Calculated properties

At the DFT-r2SCAN level, CsK2Ac3Te6 (C2/m) shows an average bond length from Cs to its 6 closest atoms of 3.746 Å and an average bond length from K to its 6 closest atoms of 3.691 Å. At the DFT-r2SCAN level, Br2Cs4FH (P2/m, No. 10) shows an average bond length from Cs to its 6 closest atoms of 3.378 Å.